With EAM (force field), we obtain for CoAg (P-3m1) (remark: without LO-TO splitting) a highest zone-center phonon frequency of 279 cm-1.
Calculations on Pd8SbTe2 (C2/m) with DFT-r2SCAN yield a lattice constant a of 15.24 Å, a lattice constant b of 4.170 Å, a lattice constant c of 6.266 Å, a density of 10.75 g/cm³, a mean distance to the nearest neighbour of 2.685 Å and a β of the conventional cell of 107.6 °.
Calculations on neutral H_{i} in MnV2ZrO6 (R3) (supercell size: 40 atoms) with DFT-PBEsol yield a calculated gap between filled and empty levels of 0.000 eV.
With DFT-PBEsol, we obtain for the (001) surface of Au8ZnAl2 (P-1) (19.8 Å film) a calculated band gap of 0.00 eV.
Calculations on neutral H_{i} in Ni8Ge (I4/mmm) (supercell size: 27 atoms) with BEEF-vdW yield a density of states within about 0.4 eV of the Fermi level of 1.312 states/eV per atom, a net spin moment of the cell of 6.988 μB and a largest spin moment on one atom of 0.369 μB.
Calculations on the (100) surface of Cd3Hg2S4Se (I-4m2) (4.2 Å film) with r2SCAN+D3(BJ) yield a calculated band gap of 1.76 eV.
Calculations on MgPd6Zn5 (Cmmm) with PET-OMAD-S (machine-learned potential) yield a lowest optical phonon at the zone centre (negative if imaginary) of 93.52 cm⁻¹.
With PET-OMAD-S+D3(BJ) (machine-learned potential), we obtain for the (010) surface plane of Cu2CdGeS3Te (Cm) (film thickness 7.9 Å) a surface energy of 0.79 J/m2.